Computed values

HSE06 hybrid DFT run on AlB2PAs2 in Imm2 finished: average volume per atom = 15.6 A^3/atom
MACE-MPA-0 (machine-learned potential) run on RhLaP in I41md, ε_[110] = -1.6%, uniaxial finished: lowest zone-centre optic mode frequency (negative when imaginary) = 66.09 cm^-1